Simulation summary

[r2SCAN+rVV10] Se1 Te3 Zn4 (space group I4mm): K_0 = 23 GPa
[PBEsol] Pd2Au2Zn (space group Fmmm): K_0 = 177 GPa
[SevenNet-0 (machine-learned potential)] Al2 Ge1 Se1 (space group Pmmm) (remark: doubtful): K_0 = 86 GPa
[PET-MAD-S 1.6 (machine-learned potential)] Sb2 Se6 Sn3 (space group P-31m): K_0 = 41 GPa
[PBEsol] Ag2 Ge1 Hg1 Te4 (space group I-42m): K_0 = 47 GPa
[PET-OMat-S (machine-learned potential)] Sc4Co2Au (space group R-3m): K_0 = 92 GPa
[PET-MAD-S 1.6 (machine-learned potential)] Na4LiI5 (space group Immm): K_0 = 19 GPa
[PBEsol] Li3 Ru2 Zn1 Zr6 (space group I4mm): K_0 = 95 GPa